Q: What does r2SCAN+rVV10 give for Sr<sub>3</sub>GeS<sub>4</sub> (Pmn2<sub>1</sub>)?
A: The calculated VBM–CBM gap is 2.3 eV.